crystal	space group	system	method	result	observed
rhombohedral Ag2SnTe2	No. 166	-	DFT-HSE06	theoretical VBM–CBM gap 0.65 eV	-
hexagonal HeHg3	No. 194	-	HSE06+D3	volume 23.2 Å^3/atom	-
tetragonal CrNb2O6	No. 136	-	DFT-PBE	formation energy per atom -2.42 eV per atom	-
rhombohedral CaY3H6	No. 166	nonmagnetic calculation	DFT-PBE	theoretical density 3.59 g/cm3; cohesive energy (E_coh) 3.42 eV per atom; density of states at the Fermi level 0.40 per eV per atom	-
trigonal LuCdAl	No. 164	-	DFT-r2SCAN	volume 21.7 Å^3/atom	-
orthorhombic RhAsS	No. 31	-	QSGW	theoretical VBM–CBM gap 0.57 eV	RhAsS (phase not stated): band gap 1.2 eV
CuCoF6	P21/c	-	r²SCAN+U	theoretical density 4.27 g/cm3; energy relative to the most stable decomposition products 0 meV/atom	-
orthorhombic BaLuCuSe3	No. 63	-	DFT-r2SCAN	volume 25.2 Å^3/atom	-